First-principles data

Mo2Se3Te [Pmm2, #25], (010)-plane biaxial strain: -1.5% | MACE-MPA-0+D3(BJ) (machine-learned potential) | total energy per atom referenced to zero strain 5.440 meV/atom | half-trace of the in-plane stress tensor (compression negative) -2.735 GPa
Ga2AlAs3 [I-4m2, #119], (001)-plane biaxial strain: +3% | r2SCAN | total energy per atom referenced to zero strain 14.79 meV/atom | half-trace of the in-plane stress tensor (compression negative) 3.331 GPa
Mg3Zn2O5 [C2/m, #12], uniaxial strain ∥ [001]: -1.5% | SevenNet-l3i5 (machine-learned potential) | total energy per atom referenced to zero strain 1.687 meV/atom | uniaxial tensile stress (negative in compression) -3.609 GPa
CoNiSi4 [C2/m, #12], (001)-plane biaxial strain: -2.4% | GFN1-xTB (tight binding) | total energy per atom referenced to zero strain 5.015 meV/atom | half-trace of the in-plane stress tensor (compression negative) -2.546 GPa
Sn5Si7 [P3m1, #156], (10-10)-plane biaxial strain: +1.6% | PBE | total energy per atom referenced to zero strain 3.508 meV/atom | half-trace of the in-plane stress tensor (compression negative) 1.599 GPa
rutile titanium(IV) oxide, [100]–[001] shear strain: +2.25% | rigid-ion Morse (force field) | total energy per atom referenced to zero strain 2.231 meV/atom | shearing stress 3.030 GPa
CuPt-ordered In2PAs [R3m, #160], (10-10)-plane biaxial strain: +3% | r2SCAN | total energy per atom referenced to zero strain 17.17 meV/atom | half-trace of the in-plane stress tensor (compression negative) 3.252 GPa
Nb2WRuO8 [Cmm2, #35], under biaxial strain of +2% in the (001) plane, other dimensions fixed | PET-OMat-S (machine-learned potential) | total energy per atom referenced to zero strain 14.32 meV/atom | half-trace of the in-plane stress tensor (compression negative) 9.148 GPa
Ba4CaZr5O15 [Cmmm, #65], uniaxial ε_[001] = +2%, ε⊥ = 0 | PET-OMat-S (machine-learned potential) | total energy per atom referenced to zero strain 5.000 meV/atom | uniaxial tensile stress (negative in compression) 5.162 GPa
Mo2SSe3, two-dimensional crystal, strained +1.5% along both in-plane axes | Stillinger-Weber (force field) | total energy per atom referenced to zero strain 5.479 meV/atom | average in-plane stress σ2D (+ tensile, − compressive) 1.832 N/m
high quartz (silicon(IV) oxide), (10-10)-plane biaxial strain: +1% | SCAN | total energy per atom referenced to zero strain 1.751 meV/atom | half-trace of the in-plane stress tensor (compression negative) 2.223 GPa
SnSi2Ge3 [P3m1, #156], uniaxial ε_[0001] = +1%, ε⊥ = 0 | r2SCAN | total energy per atom referenced to zero strain 1.171 meV/atom | uniaxial tensile stress (negative in compression) 1.576 GPa
Sr2RuNbO6 [I4/m], -3% uniaxial strain along [110] | MACE-MPA-0 (machine-learned potential) | total energy per atom referenced to zero strain 6.954 meV/atom | uniaxial tensile stress (negative in compression) -6.015 GPa
C54 TiSi2 [Fddd], +2.4% uniaxial strain along [100], other dimensions held | PET-OMAD-S (machine-learned potential) | total energy per atom referenced to zero strain 7.141 meV/atom | uniaxial tensile stress (negative in compression) 6.709 GPa
BiVTe4 [P2/m, #10], under biaxial strain of -3.6% in the (001) plane, other dimensions fixed | PET-OMat-S (machine-learned potential) (remark: doubtful: it relaxed to a cell whose proportions differ from the given one's by over 8%) | total energy per atom referenced to zero strain 15.41 meV/atom | half-trace of the in-plane stress tensor (compression negative) -2.384 GPa
γ-GeTe [Pnma], +4.5% shear strain between [001] and [010] | rev-vdW-DF2 | total energy per atom referenced to zero strain 9.594 meV/atom | shearing stress 2.633 GPa